DFT results

Calculations on CsNaSnO3 in Cmcm with r2SCAN+rVV10 yield a bulk modulus B of 63 GPa.
With DFT-r2SCAN, we obtain for BaBe4O5 in Fmm2 a bulk modulus B of 130 GPa.
With DFT-r2SCAN, we obtain for Li2ThHg in Fm-3m a bulk modulus B of 57 GPa.
With DFT-PBE, we obtain for DyInNi4 in F-43m a bulk modulus B of 134 GPa.
Calculations on CaNi4Si4Y in P4/mmm with DFT-r2SCAN yield a bulk modulus B of 129 GPa.
With DFT-r2SCAN, we obtain for KGdCu2As2 in P-3m1 a bulk modulus B of 55 GPa.
Calculations on Br4RbTl3 in Pm-3m (spin-unpolarized) with r2SCAN+rVV10 yield a bulk modulus B of 20 GPa.
With DFT-PBE, we obtain for K2O6TaW in Fm-3m a bulk modulus B of 195 GPa.
Calculations on CuS2Ta in R3m with DFT-r2SCAN yield a bulk modulus B of 129 GPa.
With r2SCAN+rVV10, we obtain for Cs2MnSnTe4 in Fddd a bulk modulus B of 14 GPa.
Calculations on RhSSb in P213 with DFT-r2SCAN yield a bulk modulus B of 131 GPa.
Calculations on Cr5FeMn2 in P4/mmm with DFT-r2SCAN yield a bulk modulus B of 108 GPa.
With DFT-r2SCAN, we obtain for ScTe2Zr in P63/mmc a bulk modulus B of 83 GPa.
Calculations on Be3Fe in P63/mmc with DFT-r2SCAN yield a bulk modulus B of 149 GPa.
With DFT-r2SCAN, we obtain for Ca2SbTe4Tl in Cmmm a bulk modulus B of 38 GPa.
Calculations on LiS2Sc in R-3m with DFT-r2SCAN yield a bulk modulus B of 59 GPa.